Calculated properties

Cs$_{2}$AgIBr$_{2}$ (Pnma, #62) was studied in HSEsol, where its volume equals 40.3 Å³ per atom.